[LAK + Boltzmann transport] L12 Al3Li(111) under a thin melt-quenched SiO2 layer, layer of 38 atoms per nm², mean of 2 samples, 111 Å² surface cell (remark: the same calculation in r2SCAN missed its lab check on pure metals; a learned potential made the layer): degree of diffuse electron scattering, 1 - p (0 when purely specular) = 0.907, (ρ − ρ_bulk)·d per surface of a thick film = 13.38 μΩ cm nm